With RPBE, we obtain for a single Na adatom on Mo(110) (remark: the same calculation in r2SCAN+rVV10 missed its lab check on barriers) a hopping barrier along the easiest diffusion direction of 0.038 eV.